Simulation summary

At the HSE level, KP3 in P1 shows a computed smallest direct gap of 2.69 eV.

According to r²SCAN, with independent particles, Mo2Re2N in R-3m has a film k at 365 nm of 3.21 and an optical constant n of the film at a wavelength of 365 nm of 4.10.

At the r²SCAN level, the (012) face of orthorhombic Ca6FeN5 in Pbcm shows a surface energy per unit area of 0.85 J/m2.

According to HSE, trigonal RaIn4Se7 in P31 has a computed band gap Eg of 2.05 eV.